Formula; Symmetry; Case; Method; Migration barrier for interstitial H along the easiest path, by a learned potential [eV]
YbAlV2O8; #12; ion: H, by: interstitial, directions: 1; a learned potential (on structures that it relaxed and DFT didn't); 0.25